Calculated properties

PBEsol ΔSCF on r2SCAN+rVV10 geometries predicts that a surface Hf atom (bonded to 6 O, and to Cl of the adsorbate; 1.3 Å below the adsorbate-free surface's top heavy atom) beside reacted HCl (split into Cl (on Hf) and H (on O)) on clean (-111) face of HfO2 in the monoclinic phase (coverage 0.76 × 10¹⁴ cm⁻²) (remark: its lab check passed, but had no case like this; other products may be lower; less sure for a transition metal in a compound) has a hafnium 4f7/2 core-electron binding energy shift (ΔCEBE) from the same level in the substrate of 0.10 eV.